Task: estimate the r2SCAN meta-GGA result for LuCuS₂ (#156).
Answer: density of states effective mass of holes mdh 1.236 m0 and VB1–VB2 splitting at the VBM 0.00 eV

Task: estimate the r2SCAN meta-GGA result for YCuS₂ (#156).
Answer: density of states effective mass of holes mdh 1.287 m0 and VB1–VB2 splitting at the VBM 0.00 eV

Task: estimate the r2SCAN meta-GGA result for ZrBrCl (C2/m).
Answer: density of states effective mass of holes mdh 1.85 m0, VB1–VB2 splitting at the VBM 0.51 eV, minimum energy spacing between the highest and second-highest valence bands near the band edge 0.30 eV, e–h directional contrast 11.6 and mean effective mass m* of the heavier charge carrier 1.24 m0

Task: estimate the r²SCAN+rVV10 result for LiAl₂SbSe₂ (#119).
Answer: density of states effective mass of holes mdh 4.017 m0, VB1–VB2 splitting at the VBM 0.85 eV and mean effective mass m* of the heavier charge carrier 0.52 m0

Task: estimate the DFT (PBE) result for Ag₂YBiS₄ (#166).
Answer: density of states effective mass of holes mdh 3.949 m0 and VB1–VB2 splitting at the VBM 0.64 eV

Q: What does r2SCAN meta-GGA give for TcAlGe (#12)?
A: The density of states effective mass of holes mdh is 1.72 m0, the VB1–VB2 splitting at the VBM is 0.55 eV, the minimum energy spacing between the highest and second-highest valence bands near the band edge is 0.43 eV, the e–h directional contrast is 20.4 and the mean effective mass m* of the heavier charge carrier is 0.58 m0.

Task: estimate the r²SCAN+rVV10 result for CdAlSbSe (#31).
Answer: density of states effective mass of holes mdh 1.18 m0, VB1–VB2 splitting at the VBM 0.34 eV, minimum energy spacing between the highest and second-highest valence bands near the band edge 0.27 eV and mean effective mass m* of the heavier charge carrier 0.31 m0

Task: estimate the r²SCAN+rVV10 result for BiPdNbO₅ (#6).
Answer: density of states effective mass of holes mdh 6.35 m0, VB1–VB2 splitting at the VBM 0.75 eV and minimum energy spacing between the highest and second-highest valence bands near the band edge 0.55 eV

Task: estimate the DFT (PBE) result for KHf₂N₃ (#139).
Answer: density of states effective mass of holes mdh 1.234 m0 and VB1–VB2 splitting at the VBM 0.00 eV

Q: What does r²SCAN+rVV10 give for AgNO₃·H₂O (#5)?
A: The density of states effective mass of holes mdh is 11.76 m0, the VB1–VB2 splitting at the VBM is 0.05 eV, the minimum energy spacing between the highest and second-highest valence bands near the band edge is 0.01 eV and the average in-plane hole effective mass is 3.12 m0.

Q: What does r2SCAN meta-GGA give for CdTe?
A: The density of states effective mass of holes mdh is 1.735 m0, the VB1–VB2 splitting at the VBM is 0.00 eV and the mean effective mass m* of the heavier charge carrier is 0.60 m0.

Q: What does r2SCAN meta-GGA give for Y₂Th₃MoO₁₂ (#125)?
A: The density of states effective mass of holes mdh is 5.68 m0, the VB1–VB2 splitting at the VBM is 0.02 eV, the minimum energy spacing between the highest and second-highest valence bands near the band edge is 0.00 eV and the splitting between the spin-up and spin-down valence band maxima is 0.00 eV.

Task: estimate the r2SCAN meta-GGA result for Zn₂P₂Se₆ (#148).
Answer: density of states effective mass of holes mdh 3.35 m0, VB1–VB2 splitting at the VBM 0.65 eV, minimum energy spacing between the highest and second-highest valence bands near the band edge 0.34 eV and average in-plane hole effective mass 0.50 m0

Q: What does r2SCAN meta-GGA give for HfZrSeS5 (Pm)?
A: The density of states effective mass of holes mdh is 5.15 m0, the VB1–VB2 splitting at the VBM is 0.18 eV, the minimum energy spacing between the highest and second-highest valence bands near the band edge is 0.02 eV and the mean conduction-band effective mass parallel to the layers is 0.17 m0.